DFT results

Pt(111) (clean surface), surface Pt atom (bonded to 9 Pt, and to C of the adsorbate; 0.1 Å above the adsorbate-free surface's top heavy atom; one of 5 alike) beside the adsorbed product of the step Mo(CO)6 → Mo(CO)5* + CO*, θ = 0.94 nm⁻² | RPBE ΔSCF on r2SCAN+rVV10 geometries (remark: its lab check passed, but had no case like this; the program warned about the relaxation's electronic state; the product may have lower forms) | EB(Pt 4f7/2) (EF = 0, calibrated to one experimental line) 71.15 eV | Pt 4f7/2 core-level shift with respect to the substrate line 0.08 eV